Computed values

r2SCAN shifted to the HSE06 gap predicts that Pr2Zr2O5Se2 (I4/mmm, No. 139) has a refractive index at 589 nm (across c) of 2.40 and a refractive index at 589 nm (along c) of 2.37.